* GaInPSb [P3m1], (11-20) surface plane, 8.4 Å slab: PBE electron affinity χ 3.9 eV
* GaAuTe$_{2}$ [R3m], (11-20) surface plane, 8.9 Å slab: PBE electron affinity χ 4.3 eV